Simulation summary

hexagonal SiC [P6_3mc], substitutional P on the Si site at the C core of the basal 30° Shockley partial dislocation, 4H polytype, Burgers vector 1/3⟨1-100⟩, line along ⟨11-20⟩, glide plane (0001), core structure: glide set, with its core atoms paired along the line, one defect per 12.3 Å of line
functional: HSE06 on r²SCAN geometries
remark: the same calculation in r2SCAN missed its lab check in Si
Eb to the dislocation (Eb > 0 attractive), EF − E_VBM = 0.46 eV: 0.32 eV
Eb to the dislocation (Eb > 0 attractive), EF − E_VBM = 2.39 eV: 1.40 eV

cubic Si [Fd-3m], Au_Si at the 90° Shockley partial, Burgers vector 1/6⟨112⟩, line along ⟨110⟩, glide plane (111), core structure: glide set, with the double-period reconstruction, one defect per 15.4 Å of line
functional: HSE06 on r²SCAN geometries
remark: the same calculation in r2SCAN missed its lab check; may be wrong, to judge by measurements
defect–dislocation interaction energy at EF = Eg/2 above the VBM, attraction counted as positive, charge -1 at the core and 0 in bulk: 1.46 eV

W [Im-3m], interstitial H at the 1/2⟨111⟩ 71° mixed dislocation, Burgers vector 1/2⟨111⟩, line along ⟨111⟩, glide plane (110), one defect per 8.2 Å of line
functional: RPBE on PBEsol geometries
remark: the same calculation in r2SCAN missed its lab check
defect–dislocation binding energy, positive for attraction: 0.84 eV

hexagonal AlN (aluminum nitride) [P6_3mc], oxygen on the nitrogen sublattice at a threading mixed dislocation with b = 1/3⟨11-23⟩, slip vector 1/3⟨11-23⟩, slip plane (1-100), line sense [0001], minimum-energy core found, single defect in a cell 10.0 Å long along the line
functional: HSE06 on r²SCAN geometries
remark: the same calculation in r2SCAN missed its lab check in Si; may not be converged with the cell's size
Eb to the dislocation (Eb > 0 attractive), EF − E_VBM = 1.35 eV: 1.66 eV
Eb to the dislocation (Eb > 0 attractive), EF − E_VBM = 4.15 eV: 2.67 eV

cubic Mo [Im-3m], B_i at the 71° mixed 1/2⟨111⟩ dislocation, slip vector 1/2⟨111⟩ on (110), line sense along ⟨111⟩, one defect per 8.1 Å of dislocation length
functional: RPBE on PBEsol geometries
remark: the same calculation in r2SCAN missed its lab check in other metals
defect–dislocation binding energy, positive for attraction: 2.13 eV

cubic Rh [Fm-3m], Ge_Rh at the 60° 1/2⟨110⟩ dislocation, slip vector 1/2⟨110⟩ on (111), line sense along ⟨110⟩, one defect per 8.0 Å of dislocation length
functional: r²SCAN on PBEsol geometries
remark: this method missed its lab check in other metals
defect–dislocation binding energy, positive for attraction: 0.40 eV

cubic Ir [Fm-3m], Ge_Ir at the 60° 1/2⟨110⟩ dislocation, slip vector 1/2⟨110⟩ on (111), line sense along ⟨110⟩, one defect per 8.1 Å of dislocation length
functional: RPBE on PBEsol geometries
remark: the same calculation in r2SCAN missed its lab check in other metals
defect–dislocation binding energy, positive for attraction: 0.71 eV

GaAs [F-43m], Cr on Ga's site at the As core of the 30° Shockley partial, Burgers vector 1/6⟨112⟩, line along ⟨110⟩, glide plane (111), core structure: glide set, with its core atoms paired along the line, one defect per 16.0 Å of line
functional: r2SCAN
remark: this method missed its lab check in Si; includes the potential of a charged line, which depends on the cell
binding energy to the dislocation in charge state -1 (positive = attractive): 1.09 eV

Ge [Fd-3m], Si on Ge's site at the 90° Shockley partial, Burgers vector 1/6⟨112⟩, line along ⟨110⟩, glide plane (111), core structure: glide set, with the double-period reconstruction, one defect per 16.1 Å of line
functional: HSE06 on r²SCAN geometries
remark: the same calculation in r2SCAN missed its lab check in Si; an electronic state is unsure
binding energy to the dislocation in charge state 0 (positive = attractive): 0.08 eV

GaN [P63mc], Mn on Ga's site at the threading mixed (a+c) dislocation, Burgers vector 1/3⟨11-23⟩, line along [0001], glide plane (1-100), lowest core structure found, one defect per 10.4 Å of line
functional: r2SCAN
remark: this method missed its lab check in Si; may not be converged with the cell's size
binding energy to the dislocation in charge state 0 (positive = attractive): 1.76 eV
binding energy to the dislocation in charge state +2 (positive = attractive): 2.45 eV
binding energy to the dislocation in charge state +1 (positive = attractive): 1.75 eV
binding energy to the dislocation in charge state -1 (positive = attractive): 1.25 eV

cubic Ta [Im-3m], Ta-site Si impurity at the screw dislocation (b = 1/2⟨111⟩), Burgers vector b = 1/2⟨111⟩, ξ = ⟨111⟩, linear defect density of 1 per 8.5 Å
functional: PBEsol
remark: the same calculation in r2SCAN missed its lab check
defect–dislocation binding energy, positive for attraction: 0.50 eV

hexagonal Ti [P6_3/mmc], vanadium on the titanium site at the prism-plane a-type edge dislocation, b = 1/3⟨11-20⟩, line direction [0001], slip plane (1-100), one defect per 9.2 Å of dislocation line
functional: RPBE on PBEsol geometries
remark: the same calculation in r2SCAN missed its lab check in other metals
defect–dislocation binding energy, positive for attraction: 0.38 eV